Calculated properties

DFT-HSE06 predicts that V_O defect in the interface region of a-ZrO₂ on a-Al₂O₃ (layer: amorphous Al₂O₃, distance from interface 1: 0.1 Å, bonded atoms: 1 Al + 2 Zr) (remark: one site in one model; one charge is only metastable; the glass itself may hold the carrier; the defect moves or rebonds away from this site; a nearby site is lower; a lower state of another sort isn't counted; this method missed its lab check; includes rebonding) has a vertical defect level above the valence band edge of amorphous ZrO₂, charge state 0 to +1 of 2.38 eV and a 1D configuration coordinate offset ΔQ, charge states +1/0 of 9.9 amu^½ Å.